With rSCAN, we obtain for a sheet of HfS2 an ionisation energy of 6.78 eV.
With PBEsol, we obtain for SnVSr₂S₆ (P3̄m1, no. 164) (pressure: 1.5 GPa) a net magnetic moment μ of 0.10 μB per atom.